{"formula": "gas-phase abstraction Pt(CH3)3Cp + Cl → Pt(CH2)(CH3)2Cp + HCl", "xc": "ωB97X-D3(BJ)", "Hirshfeld charge of Pt in the first product [e]": 0.50, "length of the newly formed Cl–H bond in the second product [Å]": 1.28, "Cl–H Mayer bond order in the second product (new bond)": 0.99, "Hirshfeld charge of the chlorine atom in the second product [e]": -0.13}